{"compound": "amorphous SiO2 with 4.1 OH/nm²", "system": "reaction O-H* + RuO4 → O-RuO3(OH)* at a full inhibitor layer of trimethoxy(phenyl)silane (bound by SiPh(OMe)3 + H* → SiC8H11O2* + CH4O; 2.1 per nm²), less one molecule per cell,, 1.45 nm² supercell, gas pressure 10 Pa", "method": "transition-state theory on rev-vdW-DF2//r2SCAN+rVV10", "remark": "not checked against measurements; a lower path may exist; one patch of a glass that a learned potential made; the product can fall back, so it assumes a further step that takes 1 s; the reference layer relaxed to a lower form; the slab has a lower form; with estimated vibrations", "log10 of the site-normalized net reaction rate in s⁻¹ at 150 °C, with competing channels neglected": -24.2, "log10 of the site-normalized net reaction rate in s⁻¹ at 250 °C, with competing channels neglected": -21.9, "log10 of the site-normalized net reaction rate in s⁻¹ at 350 °C, with competing channels neglected": -20.3}
{"compound": "interstitial H in amorphous In-Zn-O with an In/Zn atomic ratio of 1/5", "system": "EF at the CBM, referenced to ½H2", "method": "HISS", "remark": "a learned potential made the glass; not checked against measurements", "std. dev. over samples of E_f at the most stable site, charge +1 [eV]": 0.15, "sample-to-sample standard deviation of the defect formation energy at the lowest-energy site (q = -1, only hydride configurations counted at q = -1) [eV]": 0.35}